Simulation summary

* hydroxylated monoclinic HfO2(-111), with 2.3 terminal OH and 2.3 bridging OH per nm², Cl atom (in Cl3MoO; bonded to Mo, and to Hf of the surface; Cl-Mo 2.56 Å, Cl-surface Hf 2.62 Å) of the adsorbed product of the step O-H* + MoOCl4 → O-MoOCl3* + HCl, coverage 0.76 per nm²: r2SCAN+rVV10 (remark: the product may have lower forms) height relative to the topmost heavy atom of the surface before adsorption 1.1 Å